Simulation summary

We ran WC on SnCd$_4$Se$_5$ (space group I4/mmm, tetragonal) (same cell size and shape as Pb$_4$SnSe$_5$) and found that its N(E) within ~0.2 eV of E$_F$ is 0.147 states/eV per atom.
When ZrSi (space group Cmmm, orthorhombic) (same cell size and shape as TiSi) is calculated with rSCAN, the N(E) within ~0.2 eV of E$_F$ is 0.331 states/eV per atom.
We ran WC on rock-salt TiN (space group Fm-3m) and found that its N(E) within ~0.2 eV of E$_F$ is 0.406 states/eV per atom and its mean magnitude of the group velocity on the Fermi surface is 7.278 10⁵ m/s.
We ran DFT-LDA on Au$_7$Ag (space group Fm$\bar{3}$m, cubic) and found that its N(E) within ~0.2 eV of E$_F$ is 0.324 states/eV per atom.
We ran DFT-LDA on Y2FeAlO6 (space group Fm-3m) and found that its N(E) within ~0.2 eV of E$_F$ is 0.381 states/eV per atom, its near-E$_F$ spin polarization is -99.95 % and its largest on-site spin moment is 0.858 μ_B.
We ran DFT (PBEsol) on NbRuSr$_2$O$_6$ (space group I4/m, tetragonal) (-1% isotropic strain within the (001) plane) and found that its N(E) within ~0.2 eV of E$_F$ is 0.328 states/eV per atom, its near-E$_F$ spin polarization is -73.40 %, its largest on-site spin moment is 0.731 μ_B, its E$_{strain}$ is 2.724 meV/atom and its ⟨σ$_∥$⟩ (tension positive) is -3.537 GPa.
When Pt$_4$ZrSr (space group F$\bar{4}$3m, cubic) (+1.5% isotropic strain within the (110) plane) is calculated with DFT (PBE), the N(E) within ~0.2 eV of E$_F$ is 0.484 states/eV per atom.
When B2 GaRu (space group Pm$\bar{3}$m, cubic) is calculated with DFT-LDA, the N(E) within ~0.2 eV of E$_F$ is 0.929 states/eV per atom and the mean magnitude of the group velocity on the Fermi surface is 4.709 10⁵ m/s.
When Re$_7$W (space group Pmmm, orthorhombic) is calculated with DFT (PBEsol), the N(E) within ~0.2 eV of E$_F$ is 0.804 states/eV per atom.
When ordered Ta$_{0.5}$Nb$_{0.5}$Ru$_3$ (space group P4/mmm, tetragonal) is calculated with DFT (PBEsol), the N(E) within ~0.2 eV of E$_F$ is 1.133 states/eV per atom.
When MoHfTi$_2$C$_4$ (space group C2/m, monoclinic) (+2.4% [010] uniaxial strain) is calculated with DFT (PBEsol), the N(E) within ~0.2 eV of E$_F$ is 0.320 states/eV per atom, the E$_{strain}$ is 8.476 meV/atom and the uniaxial normal stress (compression negative) is 10.85 GPa.
When SnAg$_6$Sb (space group Pmm2, orthorhombic) (+3% isotropic strain within the (001) plane) is calculated with DFT (PBE), the N(E) within ~0.2 eV of E$_F$ is 0.277 states/eV per atom and the ⟨σ$_∥$⟩ (tension positive) is 2.276 GPa.